Simulation summary

diamond cubic silicon, substitutional Ta, charge +1, Ta relaxed off the site, no free-carrier scattering; HSE06 (partly with r2SCAN force constants) + T-matrix and Boltzmann transport (remark: the same calculation in r2SCAN missed its lab check on dopants that give free carriers; from a small supercell, whose images affect the defect strongly); κ<sub>ph</sub> (T = 300 K, n<sub>def</sub> = 1 × 10¹⁷ cm⁻³): 172 W/(m·K); lattice thermal conductivity at 300 K for a defect concentration of 1 × 10¹⁸ cm⁻³: 158 W/(m·K); k<sub>L</sub> (300 K, defect conc. 1e19 cm⁻³): 114 W/(m·K); lattice thermal conductivity κ<sub>L</sub> (300 K, 1e20 defects/cm³): 48.3 W/(m·K)
a free-standing (001) film of 6 cation layers cut from polar orthorhombic (Pca21) Hf0.5Zr0.5O2, polar axis c, Hf and Zr in alternate planes, 1×2 cell, with 3 × (OH⁻ added on the positive face and H⁺ added on the negative face) per 53 Å² cell; r2SCAN on r2SCAN+rVV10 geometries (remark: not checked against measurements); energy of the parent bulk crystal relative to the bulk monoclinic (P21/c) phase: 55.3 meV per cation
hexagonal YAgSi in P-62m, hexagonal; DFT-r2SCAN; a-axis lattice constant: 7.043 Å; cell parameter along the c axis: 4.188 Å
bulk InP (F-43m) in which 3.12% of the indium sites are occupied by silicon (impurity density 6.1×10²⁰ cm⁻³), periodic array of neutral dopants, at the undoped r2SCAN+rVV10 lattice, no spin-orbit coupling; DFT-r2SCAN (remark: the same calculation in HSE06 missed its lab check; the sampled k-points may miss some valleys); upward shift of the absorption onset energy (pristine host, same electron density, uniform neutralising background): 0.985 eV; electron effective mass from the plasma frequency (undoped host in jellium, same n): 0.270 m₀; unscreened plasma energy E<sub>p</sub> of the undoped host with an equal conduction-electron density on a uniform positive background: 1.77 eV
5-atom Cu cluster supported on α-cristobalite SiO<sub>2</sub>(101) with a single-silanol density of 4.9 nm⁻², lowest flat-lying form; r2SCAN+rVV10 (remark: may include a change of the surface itself; the flat form isn't level); shortest intracluster Cu–Cu distance: 2.30 Å; shortest adsorbate–O(surface) distance: 1.99 Å; Q<sub>Bader</sub> of the cluster: 0.10 e; total Hirshfeld spin moment of the cluster: 0.9 Bohr magnetons; adhesion energy from a single-point free-cluster reference at the supported geometry (positive if bound): 1.75 eV
SbOCl + Cl channel of gas-phase SbOCl<sub>2</sub> dissociation; CCSD(T)//ωB97X-D3(BJ) (remark: not checked against measurements); BDE at 0 K: 1.55 eV
lithium- and gallium-codoped wurtzite ZnO, with 8.33% and 8.33% of cation sites occupied, respectively, stress-free, one quasi-random Zn40Li4Ga4O48 cell, single domain; r2SCAN+rVV10 (remark: not checked against measurements); stiffness matrix element C11: 198 GPa; stiffness matrix element C12: 120 GPa; stiffness matrix element C13: 102 GPa; stiffness matrix element C33: 193 GPa; stiffness matrix element C44: 37 GPa
clean Si<sub>0.25</sub>Ge<sub>0.75</sub>(001) 2x1, reaction AsH3(g) → AsH2* + H* (dissociative adsorption) at the two atoms of one dimer (bare Si and bare Si), 2.51 nm² cell; transition-state theory on r2SCAN+rVV10 (remark: this method missed its lab check on barriers; one random arrangement of the alloy); log10 r (r in s⁻¹ per free site), from the gas phase at 1 Torr and 500 °C: 4.5; log k (base 10, s⁻¹) referenced to the adsorbed state, T = 300 °C: 7.5; log k (base 10, s⁻¹) referenced to the adsorbed state, T = 400 °C: 8.2; log k (base 10, s⁻¹) referenced to the adsorbed state, T = 500 °C: 8.8
Na–Ru pair (neutral atoms, isolated), lowest electronic state found, relative to the separate atoms; scalar-relativistic Hartree-Fock (remark: not checked against measurements); E<sub>int</sub> at R = 0.5 Å: 958.5 eV; E<sub>int</sub> at R = 0.6 Å: 527.2 eV; E<sub>int</sub> at R = 0.7 Å: 313.9 eV; E<sub>int</sub> at R = 0.8 Å: 198.5 eV; E<sub>int</sub> at R = 0.9 Å: 130.3 eV; E<sub>int</sub> at R = 1 Å: 86.54 eV
CoSi in P213, free-standing 1.31 nm thick (100) film, 24 atomic layers, both faces Co/Si-terminated and cut 0.87 Å above the next Co/Si layer, 300 K, current along the less conductive in-plane <100> axis; PBEsol + non-self-consistent spin-orbit coupling on rescaled r2SCAN geometries (remark: not checked against measurements; functionals differ widely on its moments); ballistic conductance divided by width (G<sub>b</sub>/W): 4.03 G₀/nm; ballistic conductance per unit cross-sectional area: 0.237 ×10¹⁵ S/m²; area-normalized ballistic conductance relative to bulk: 3.19; σ/σ<sub>bulk</sub> (same constant τ): 2.79
dissociative electron ionisation of an isolated GaFI molecule into GaF⁺, atomic iodine and 2 outgoing electrons; r2SCAN-D4//ωB97X-D3(BJ) (remark: not checked against measurements); minimum energy thermochemically required for the reaction at 0 K: 11.47 eV
gaseous SnMe3(CH2SiMe3), name: trimethyl(trimethylsilylmethyl)tin; r2SCAN-D4//ωB97X-D3(BJ) (remark: not checked against measurements); vertical ionization energy: 8.56 eV; first adiabatic ionization energy: 7.94 eV
the reaction MoCl4* + Si* → MoCl3* + SiCl* on Si-terminated hexagonal MoSi2(10-11); RPBE//rev-vdW-DF2 (remark: the surface itself rearranges); E<sub>TS</sub> − E<sub>IS</sub>, with the reactants adsorbed separately as the initial state: 0.57 eV
Y- and Nb-codoped o-ZrO<sub>2</sub> (Pca2₁), Y at 6.25% and Nb at 6.25% of the cation sublattice, stress-free, one quasi-random Zr28Y2Nb2O64 cell; r2SCAN+rVV10 (remark: not checked against measurements); average high-frequency dielectric constant ε<sub>∞</sub>: 5.09
amorphous 2:1:1 indium-gallium-zinc oxide, In atom (bonded to 5 O at 2.07 to 2.29 Å), defect-free, quenched sample 5; HSE06 on r2SCAN geometries (remark: such values missed their lab check, which had only other elements; a learned potential made the glass); C_Q (e²qQ/h) of ¹¹⁵In: -228 MHz
bare Ru(0001), reaction [C2H3O2]* + Ru(dmbd)(CO)3 → [C2H3O2]Ru(dmbd)(CO)2* + CO (Ru(dmbd)(CO)3 = tricarbonyl(2,3-dimethylbutadiene)ruthenium) at a full inhibitor layer of acetic acid (bound by AcOH → C2H3O2* + ½ H2; 7.6 per nm²), 1.57 nm² cell, gas at 10 Pa; transition-state theory on r2SCAN+rVV10 (remark: not checked against measurements; an unconfirmed saddle; with estimated vibrations); log10 of the net turnover frequency in s⁻¹ at 150 °C, neglecting competing reactions: -26.6; log10 of the net turnover frequency in s⁻¹ at 250 °C, neglecting competing reactions: -22.1; log10 of the net turnover frequency in s⁻¹ at 350 °C, neglecting competing reactions: -19.0
dissociative electron ionisation of an isolated ZrF(OH)<sub>3</sub> molecule into ZrF(OH)<sub>2</sub>⁺, neutral OH and 2 outgoing electrons; r2SCAN-D4//ωB97X-D3(BJ) (remark: not checked against measurements); minimum energy thermochemically required for the reaction at 0 K: 12.08 eV
wurtzite InN, 180° domain wall, (11-20) wall plane, the armchair inversion boundary, at -4% biaxial strain across the polar axis; r2SCAN+rVV10 (remark: not checked against measurements; one structure has almost no gap; small changes of the gap are unreliable); theoretical bandgap (of a single domain, on the supercell's k-mesh): 0.00 eV; theoretical bandgap (with the walls, on the supercell's k-mesh): 0.02 eV; valence band maximum relative to that of a single domain: 0.00 eV; CBM shift with respect to the single domain: 0.02 eV
bare monoclinic-phase HfO<sub>2</sub> (001) substrate, surface Hf atom (bonded to 4 O, and to 2 O of the adsorbate; 0.8 Å below the adsorbate-free surface's top heavy atom) beside reacted acetylacetone (enol) (split into C5H7O2 (on Hf) and H (on O)), coverage 0.95 per nm²; PBEsol ΔSCF on r2SCAN+rVV10 geometries (remark: its lab check passed, but had no case like this; the surface is metastable, as it has a lower form; other products may be lower; less sure for a transition metal in a compound); Hf 4f7/2 BE shift from the substrate signal: 0.01 eV
Ce-substituted Pca2₁ Hf<sub>0.5</sub>Zr<sub>0.5</sub>O<sub>2</sub>, 12.5% of cation sites, (001) film at -2% biaxial strain, one quasi-random Hf14Zr14Ce4O64 cell; r2SCAN+rVV10 (remark: not checked against measurements); unit-cell parameter a: 5.183 Å; b-axis lattice constant: 4.991 Å; cell parameter c: 5.197 Å
the aqueous cleavage of the Zr-O bond of Zr(OH)3-OZr(OH)3 (a cluster model of ZrO2) by HF2⁻ with NH4⁺, 3 further explicit waters, etchant at 1 mol/L, its parts already together, a path on which the metal first binds the new group; r2SCAN-D4/SMD//B3LYP-D4 (remark: this method missed its lab check; includes the metal's uptake of water; the metal may hold too few waters; forms with a further bridge, which can be much lower, were left out); Gibbs energy change ΔG for forming the prereaction complex from the separated reactants at 25 °C: -53.9 kJ/mol; G(TS1) − G(separated reactants) for Zr–F formation at 25 °C: -40.6 kJ/mol; ΔG of the first intermediate (bond unbroken, new non-aqua ligand on the metal) vs. separated reactants at 25 °C: -101.2 kJ/mol; Gibbs free energy of TS2 (2 H transfers) relative to the separated reactants at 25 °C: -62.4 kJ/mol; ΔG(separated reactants → Int2) at 25 °C, with the bond still intact and a new ligand other than water on the metal: -87.5 kJ/mol; ΔG of INT3 vs. separated reactants (bond intact, new ligand other than H2O on the metal, 25 °C): -146.7 kJ/mol
Al(CH<sub>3</sub>)(ads) on Cu(111); rev-vdW-DF2; net charge of the adsorbed species by Bader analysis: 0.97 e; adsorbate-induced work function change, one adsorbate per 0.9 nm²: -0.46 eV; upper end of the adsorbate's harmonic vibrational spectrum: 3018 cm^-1
gaseous HfCp(OMe)3, name: (cyclopentadienyl)trimethoxohafnium; PBE0-D3(BJ)//ωB97X-D3(BJ) (remark: not checked against measurements); vertical ionization energy: 8.47 eV; first adiabatic ionization energy: 7.94 eV
hydrogen interstitial in melt-quenched amorphous InGaZnO<sub>4</sub> (270 K/ps), 168-atom sample no. 3; DD-PBE0 + transition-state theory with r2SCAN prefactors (remark: a learned potential made the glass; the activation energy is too high, to judge by measurements); activation energy of the defect diffusion coefficient, charge +1, 100–400 °C: 1.58 eV; log₁₀(D₀ / cm² s⁻¹) for charge state +1, 100–400 °C: -1.2